Simulation summary

compound; space group; case; functional; calculated minimum direct band gap [eV]
Al6As5P; Cm; (010) surface plane, 6.0-Å-thick slab; HSE06@PBE; 1.070
AlAsINa; Fmmm; (110) surface plane, 5.9-Å-thick slab; HSE06@PBE; 1.482